crystal  symmetry  case  experimental value  functional  remark  result
orthorhombic BaCu2S2  -  -  -  DFT-PBEsol  -  E_form -1.02 eV/atom
monoclinic Ca3Cu4Si2  C2/m, monoclinic  (010) face, d_slab = 4.0 Å  -  DFT-PBEsol  -  calculated band gap E_g 0.00 eV
eta-Ti4Cu2O  -  Cu-site Cd, substituted fraction x = 1/8  -  DFT-r2SCAN  -  substitution energy E_sub 1.23 eV
hexagonal alumina  P63/mmc, hexagonal  (10-10) face, d_slab = 7.8 Å  Al2O3 (phase not stated): mean surface energy 0.905 J/m² (face)  DFT-PBEsol  -  specific surface energy 1.51 J m-2
ZrTiGeSi3  C2  -  -  r2SCAN+rVV10  -  D(E) averaged from about 0.2 eV below to about 0.2 eV above E_F 0.337 states/eV per atom
hexagonal MoNiCu  P-6m2, hexagonal  -  -  SevenNet-0 (machine-learned potential)  -  wavenumber of the lowest-lying optical phonon at the Brillouin zone centre (negative if imaginary) 30.60 cm⁻¹
orthorhombic SrMg4Ga2  Cmmm, orthorhombic  (100) face, d_slab = 9.0 Å  -  optB88-vdW  doubtful: it includes the strain energy of another functional's geometry  specific surface energy 0.88 J m-2
rhombohedral Mg4FeCu15In4  R3m, rhombohedral  -  -  DFT-PBEsol  -  D(E) averaged from about 0.4 eV below to about 0.4 eV above E_F 0.469 states/eV per atom; spin polarization around the Fermi energy -11.95 %; maximum spin magnetic moment on a single atom 2.487 μ_B
HfTiNbN3  P3m1  C substituting for N (next to 3 Hf and 3 Nb), 1 in 27  -  SCAN+rVV10  doubtful: the result may have an error that comes from the set-up or the analysis  D(E) averaged from about 0.4 eV below to about 0.4 eV above E_F 0.355 states/eV per atom
orthorhombic TmSeO3Cl  Pnma, orthorhombic  -  -  TM  -  maximum spin magnetic moment on a single atom 1.889 μ_B
FeNiAu2  P4mm  Co substituting for Ni, 1 in 8  -  DFT-PBEsol  -  D(E) averaged from about 0.4 eV below to about 0.4 eV above E_F 0.764 states/eV per atom; spin polarization around the Fermi energy -56.44 %; cell spin magnetic moment 27.94 μ_B; maximum spin magnetic moment on a single atom 2.811 μ_B
hexagonal Sc3ZnAl3Ge2  P-62m, hexagonal  (10-10) face, d_slab = 11.7 Å  -  DFT (LDA)  -  D(E) averaged from about 0.2 eV below to about 0.2 eV above E_F 0.396 states/eV per atom